Computed values

Calculations on titanium occupying an interior sulfur site in suspended monolayer TiS3 with HSE06 (remark: a shallow level, mostly set by the cell's size; depends on the cell's size; the same atoms are lower as another defect; such values missed their lab check) yield a (+1/0) charge transition level above the VBM of 0.80 eV, a (+1/0) charge transition level below the CBM of 0.29 eV and a Fermi-level position of the +1/0 charge-state transition, with the vacuum level as zero of -4.97 eV.